First-principles data

Calculations on MgPtIn [F-43m] with r²SCAN yield a formation energy of -0.68 eV per atom.